Calculated properties

cubic AlSb in F-43m, cubic, Ga_Al at the Sb core of the 30° Shockley partial dislocation, Burgers vector 1/6⟨112⟩, line along ⟨110⟩, glide plane (111), core structure: glide set, with its core atoms paired along the line, one defect per 17.5 Å of line / DFT-r2SCAN / nearest-neighbor distance of Ga in bulk, q = 0: 2.67 angstrom / net charge on the gallium atom from Löwdin population analysis, for the bulk defect with total charge 0: -0.16 e / V_rel in bulk (charge state 0): -1.2 Å^3
cubic Si in Fd-3m, cubic, interstitial gallium atom at a 90° Shockley partial dislocation, Burgers vector 1/6⟨112⟩, line along ⟨110⟩, glide plane (111), core structure: glide set, with the double-period reconstruction, one defect per 15.4 Å of line / DFT-r2SCAN / nearest-neighbor distance of Ga in bulk, q = +1: 2.48 angstrom / net charge on the gallium atom from Löwdin population analysis, for the bulk defect with total charge +1: -0.04 e
added gallium atom in amorphous SiOₓ at x = 1.75, in the 0 charge state, mean over the most stable site of each cell / DFT-r2SCAN (remark: this method missed its lab check; the glass is a bond-switching model) / d_min(Ga–X), X = any neighbouring atom: 2.38 angstrom